Simulation summary

IrPt2Zn [P4/mmm] / PET-MAD-S 1.6 (machine-learned potential) / ΔHf: -0.19 eV/atom
CuGePS [R3m, No. 160] / r2SCAN+rVV10 (remark: doubtful: it includes the strain energy of another functional's geometry) / ΔHf: -0.32 eV/atom
Ga5SbAs4 [I-4m2, No. 119] / PET-MAD-S 1.6 (machine-learned potential) / ΔHf: -0.39 eV/atom
AgCuIn2Te4 [I-42m, No. 121] / HSE06 / ΔHf: -0.42 eV/atom
HfTiNbC3 [I4mm, No. 107] / r2SCAN+D3(BJ)+SOC / ΔHf: -0.97 eV/atom
Ti3Mo3Ge2Si [P-62m, No. 189] / MACE-MPA-0 (machine-learned potential) / ΔHf: -0.59 eV/atom
In3Al2N2P3 [R3m] / PET-OMAD-S (machine-learned potential) / ΔHf: -0.24 eV/atom
C15 LaIr2 / r2SCAN / ΔHf: -0.81 eV/atom
MgGaAlO4 [Imma, No. 74] / optB88-vdW (remark: doubtful: it includes the strain energy of another functional's geometry) / ΔHf: -2.80 eV/atom
In4GaN5 [C2/m] / LDA (remark: doubtful: it includes the strain energy of another functional's geometry) / ΔHf: -0.22 eV/atom
Sn2SeTe [Pmmn, No. 59] / PET-OMAD-S (machine-learned potential) / ΔHf: -0.36 eV/atom
LaZn4Pd [F-43m, No. 216] / PBEsol / ΔHf: -0.32 eV/atom
HfAuAl [F-43m, No. 216] / SCAN (remark: doubtful: it includes the strain energy of another functional's geometry) / ΔHf: -0.81 eV/atom
Sr2IBr3 [P-4m2, No. 115] / r2SCAN / ΔHf: -2.39 eV/atom
Gd2Mn2Si5Ge [Amm2, No. 38] / r2SCAN / ΔHf: -0.36 eV/atom
ZrAuCd4 [P6/mmm, No. 191] / HSE06 / ΔHf: -0.10 eV/atom
ZnIn2GeO6 [R-3, No. 148] / r2SCAN / ΔHf: -1.71 eV/atom
ScInN2 [P2/m, No. 10] / r2SCAN / ΔHf: -1.05 eV/atom
RbNaMgCl4 [I4mm, No. 107] / PET-OMat-S (machine-learned potential) / ΔHf: -1.98 eV/atom
Ta3Ge5As [C2, No. 5] / PBEsol / ΔHf: -0.30 eV/atom
Ti6Al3CN2 [Cm, No. 8] / BLYP (remark: doubtful: it includes the strain energy of another functional's geometry) / ΔHf: -1.08 eV/atom
BeZnSi2Sb4 [I-4] / r2SCAN / ΔHf: 0.01 eV/atom
MoNi2 [Fd-3m, No. 227] / MS2 / ΔHf: 0.00 eV/atom
TiNbCN [P-3m1, No. 164] / PBEsol / ΔHf: -0.95 eV/atom
MgCuAgHfTe4 [I-4] / PET-MAD-S 1.6 (machine-learned potential) / ΔHf: -0.54 eV/atom
Cu3VSe3Te [R3m] / optB88-vdW / ΔHf: -0.39 eV/atom
Mg4AgPt3Sb4 [P-43m, No. 215] / PBEsol / ΔHf: -0.60 eV/atom
Ca4MgSe5 [R-3m, No. 166] / PBEsol / ΔHf: -1.88 eV/atom
PtTe2 [I4/mmm, No. 139] / rVV10 / ΔHf: 0.18 eV/atom; vs measured: PtTe2 (P-3m1): formation enthalpy -14 kcal/mol (298 K)
AlBNP [Pmc2_1, No. 26] / PBEsol / ΔHf: -0.63 eV/atom
Sn2GeSi [P3m1, No. 156] / r2SCAN / ΔHf: 0.14 eV/atom
In5AlN6 [P3m1, No. 156] / PET-MAD-S 1.6 (machine-learned potential) / ΔHf: -0.31 eV/atom